formula, symmetry, theory, result
Mg14CoFeO16, "P4/mmm, #123", r2SCAN+U, mean atoms-in-molecules (AIM) basin volume for Mg 4.5 Å3; mean atoms-in-molecules (AIM) basin volume for Co 8.8 Å3; mean atoms-in-molecules (AIM) basin volume for Fe 9.0 Å3; mean atoms-in-molecules (AIM) basin volume for O 13.7 Å3
SrAu2ZnGa2, "P-3m1, #164", DFT-r2SCAN, mean atoms-in-molecules (AIM) basin volume for Sr 19.9 Å3; mean atoms-in-molecules (AIM) basin volume for Au 26.8 Å3; mean atoms-in-molecules (AIM) basin volume for Zn 13.7 Å3; mean atoms-in-molecules (AIM) basin volume for Ga 18.5 Å3
Ag2MgCl5, "C2/m, #12", r2SCAN+rVV10, mean atoms-in-molecules (AIM) basin volume for Ag 20.0 Å3; mean atoms-in-molecules (AIM) basin volume for Mg 5.3 Å3; mean atoms-in-molecules (AIM) basin volume for Cl 28.0 Å3
Pd4AgAu2, "P1, #1", DFT-r2SCAN, mean atoms-in-molecules (AIM) basin volume for Pd 15.5 Å3; mean atoms-in-molecules (AIM) basin volume for Ag 15.1 Å3; mean atoms-in-molecules (AIM) basin volume for Au 17.3 Å3
Cs3NaNp2S6, "C2/m, #12", r2SCAN+rVV10, mean atoms-in-molecules (AIM) basin volume for Cs 35.7 Å3; mean atoms-in-molecules (AIM) basin volume for Na 9.7 Å3; mean atoms-in-molecules (AIM) basin volume for Np 19.5 Å3; mean atoms-in-molecules (AIM) basin volume for S 32.8 Å3
U2Co21B6, "Fm-3m, #225", DFT-r2SCAN, mean atoms-in-molecules (AIM) basin volume for U 16.8 Å3; mean atoms-in-molecules (AIM) basin volume for Co 10.2 Å3; mean atoms-in-molecules (AIM) basin volume for B 7.7 Å3
LaRhGa4Ge2, "P4/mmm, #123", DFT-r2SCAN, mean atoms-in-molecules (AIM) basin volume for La 22.9 Å3; mean atoms-in-molecules (AIM) basin volume for Rh 20.4 Å3; mean atoms-in-molecules (AIM) basin volume for Ga 16.2 Å3; mean atoms-in-molecules (AIM) basin volume for Ge 21.9 Å3
Pu2TcPt3Si4, "P-4m2, #115", DFT-r2SCAN, mean atoms-in-molecules (AIM) basin volume for Pu 19.6 Å3; mean atoms-in-molecules (AIM) basin volume for Tc 18.2 Å3; mean atoms-in-molecules (AIM) basin volume for Pt 23.1 Å3; mean atoms-in-molecules (AIM) basin volume for Si 11.7 Å3
Ac2PaNpN6, P21/c, DFT-r2SCAN, mean atoms-in-molecules (AIM) basin volume for Ac 22.0 Å3; mean atoms-in-molecules (AIM) basin volume for Pa 15.9 Å3; mean atoms-in-molecules (AIM) basin volume for Np 13.8 Å3; mean atoms-in-molecules (AIM) basin volume for N 14.3 Å3
BaC2O2N2, "R-3c, #167", DFT-r2SCAN, mean atoms-in-molecules (AIM) basin volume for Ba 25.4 Å3; mean atoms-in-molecules (AIM) basin volume for C 4.5 Å3; mean atoms-in-molecules (AIM) basin volume for O 15.3 Å3; mean atoms-in-molecules (AIM) basin volume for N 16.1 Å3
Au4SnP10, "R3m, #160", DFT-r2SCAN, mean atoms-in-molecules (AIM) basin volume for Au 23.5 Å3; mean atoms-in-molecules (AIM) basin volume for Sn 20.0 Å3; mean atoms-in-molecules (AIM) basin volume for P 18.0 Å3
Co2Ru2Ir5, P-1, DFT-r2SCAN, mean atoms-in-molecules (AIM) basin volume for Co 9.7 Å3; mean atoms-in-molecules (AIM) basin volume for Ru 12.9 Å3; mean atoms-in-molecules (AIM) basin volume for Ir 15.1 Å3
Mg2Co2Si, "P4/mbm, #127", DFT-r2SCAN, mean atoms-in-molecules (AIM) basin volume for Mg 5.9 Å3; mean atoms-in-molecules (AIM) basin volume for Co 20.3 Å3; mean atoms-in-molecules (AIM) basin volume for Si 18.9 Å3
Ca2Pd4CuGa3, "P-4m2, #115", DFT-r2SCAN, mean atoms-in-molecules (AIM) basin volume for Ca 13.8 Å3; mean atoms-in-molecules (AIM) basin volume for Pd 22.4 Å3; mean atoms-in-molecules (AIM) basin volume for Cu 15.2 Å3; mean atoms-in-molecules (AIM) basin volume for Ga 16.8 Å3
NaFe2Cl8, "C2/m, #12", r2SCAN+U+rVV10, mean atoms-in-molecules (AIM) basin volume for Na 9.2 Å3; mean atoms-in-molecules (AIM) basin volume for Fe 11.2 Å3; mean atoms-in-molecules (AIM) basin volume for Cl 34.0 Å3
C4H18Ca2Cl4O8, P21/c, r2SCAN+rVV10, mean atoms-in-molecules (AIM) basin volume for Ca 12.4 Å3; mean atoms-in-molecules (AIM) basin volume for H 3.5 Å3; mean atoms-in-molecules (AIM) basin volume for C 6.8 Å3; mean atoms-in-molecules (AIM) basin volume for O 16.6 Å3; mean atoms-in-molecules (AIM) basin volume for Cl 32.4 Å3